DFT results

Q: What does r2SCAN give for tetragonal Mg$_{5}$LaCa$_{4}$ (P4/mmm)?
A: The bulk modulus B is 28 GPa.

Q: What does r2SCAN give for gamma-Si$_{3}$N$_{4}$?
A: The mean Si Bader volume is 3.0 Å³ and the mean N Bader volume is 12.2 Å³.

Q: What does r2SCAN+U shifted to the HSE06 gap give for Sr2MnGaO5 (Ima2)?
A: The threshold energy for direct absorption of 1 per micrometer is 3.19 eV, the theoretical excess of the optical onset over the energy gap is 0.31 eV, the threshold energy for direct absorption of 10 per micrometer is 3.84 eV, the α$_{dir}$(589 nm) is 0.00 per μm and the photovoltaic efficiency limit of a 0.5 μm film from direct optical transitions is 2.6 %.

Q: What does r2SCAN give for hexagonal Sn$_{5}$NiY$_{3}$ (P$\bar{6}$2m)?
A: The theoretical SOC-corrected band gap is 0.00 eV.

Task: estimate the r2SCAN result for orthorhombic Ga$_{2}$MgSrSi (Imm2).
Answer: mean Sr Bader volume 19.6 Å³, mean Mg Bader volume 7.0 Å³, mean Ga Bader volume 25.4 Å³ and mean Si Bader volume 30.3 Å³

Task: estimate the r2SCAN result for cubic Al$_{4}$Ni$_{4}$Ca$_{3}$ (I$\bar{4}$3m).
Answer: Drude plasma energy ħΩ_p 2.84 eV, rms Fermi velocity ⟨v_F²⟩^(1/2) 3.61 ×10⁵ m/s and ρ$_{0λ}$ product 22.8 ×10⁻¹⁶ Ω m²

Task: estimate the r2SCAN result for hexagonal Ir$_{5}$Ce (P6/mmm).
Answer: shear modulus of elasticity 106 GPa, modulus of elasticity 279 GPa, transverse contraction ratio 0.32, ρ 17.6 g/cm^3, K 251 GPa and elastic anisotropy (universal index) 0.28

Q: What does r2SCAN give for monoclinic In$_{5}$Ni$_{2}$Ti$_{4}$ (P2/m)?
A: The 46 component of the elastic stiffness tensor in Voigt notation is 3.0 GPa.

Q: What does r2SCAN+rVV10 give for Ca3In2As4 (Pnnm)?
A: The rate of change of the band gap with pressure is 23.5 meV/GPa, the theoretical dE_g/d ln V is -1.17 eV, the theoretical direct-gap volume deformation potential a$_{V}$ is -1.17 eV and the K is 49.6 GPa.

Task: estimate the r2SCAN+rVV10 result for cubic NbAg$_{3}$Se$_{4}$ (P$\bar{4}$3m).
Answer: valence-band separation E$_{v1}$ − E$_{v2}$ 0.00 eV

Q: What does r2SCAN give for orthorhombic Zn$_{2}$RhCa$_{2}$ (Immm)?
A: The Rh–Zn nearest-neighbor distance is 2.54 Å and the Ca–Zn nearest-neighbor distance is 3.12 Å.

Task: estimate the r2SCAN result for orthorhombic Ga$_{2}$Pt$_{3}$Pd$_{3}$ (Pmmm).
Answer: reflectance at 450 nm 62 %, reflectance at 550 nm 65 %, reflectance at 633 nm 63 % and reflectance at 650 nm 63 %